Simulation summary

SiH(CH3)2(a) → Si(CH3)2(a) + H(a) on the Mo(110) facet was studied in harmonic transition-state theory on RPBE//rev-vdW-DF2, where its log10 k_fwd (s⁻¹) at 200 °C equals 12.3, its log10 k_fwd (s⁻¹) at 300 °C equals 12.6, its log10 k_fwd (s⁻¹) at 400 °C equals 12.7 and its log10 of the site-normalized backward rate constant in s⁻¹ at unit coverages, 300 °C equals 10.8. Within CCSD(T)//ωB97X-D3(BJ), the vapor-phase elimination of atomic Cl from MoClBr4 to give MoBr4 (remark: not checked against measurements; some of this molecule's thresholds have a large triples correction) is found to have a 0 K bond dissociation energy of 1.85 eV. Within r²SCAN with semicore states, a Ga atom (bonded to 4 O at 1.80 to 1.86 Å) in amorphous Ga2O3 (a-Ga2O3) (defect-free, quenched sample 3) (remark: such values missed their lab check; a learned potential made the glass) is found to have a quadrupole interaction constant C_Q of the ⁷¹Ga nucleus of -19.4 MHz. The Si_Ge defect in α-quartz germania was studied in r²SCAN with HSE06 band edges, where its only stable charge state equals 0.00 e. Within DFT-r2SCAN, Be/O co-substituted wurtzite GaN (2.08% of cation sites Be, 2.08% of anion sites O) (stress-free, one quasi-random Ga47BeN47O cell, single domain) (remark: not checked against measurements) is found to have a stiffness matrix element C11 of 352 GPa, a stiffness matrix element C12 of 127 GPa, a stiffness matrix element C13 of 93 GPa, a stiffness matrix element C33 of 397 GPa and a stiffness matrix element C44 of 96 GPa. interstitial H in amorphous In-Ga-Zn oxide (In:Ga:Zn = 4:1:1) (mean over sites) was studied in HISS + transition-state theory with r²SCAN prefactors (remark: a learned potential made the glass; not checked against measurements; in r2SCAN it would probably ionise first at some sites), where its log10 rate constant (s⁻¹) at 100 °C for M–H → M′–H transfer over the lowest barrier, q = -1 equals 0.1, its log10 rate constant (s⁻¹) at 250 °C for M–H → M′–H transfer over the lowest barrier, q = -1 equals 3.8 and its log10 rate constant (s⁻¹) at 400 °C for M–H → M′–H transfer over the lowest barrier, q = -1 equals 5.9. The Ru_i defect in monoclinic hafnia (space group No. 14) (net spin 2 μB at charge +4 and 1 μB at charge +3) was studied in DFT-HSE06 (remark: an unsure charge correction; such values missed their lab check), where its emission bandwidth at 0 K for electron capture by a center of charge +4 equals 0.51 eV. Within optB88-vdW on rev-vdW-DF2 geometries, an ordered monolayer of the aminosilane C10H17NSi (O-H* + R-SiMe2(NMe2) → O-SiMe2R* + HNMe2, R = phenyl) on hydroxyl-covered (0001) plane of α-phase Al2O3 with 15.3 × 10¹⁴ bridging OH groups per cm² (remark: not checked against measurements; a small difference, which magnifies errors) is found to have an incremental reaction energy per added molecule (2.04 → 2.56 nm⁻², negative if exothermic) of 0.8 eV.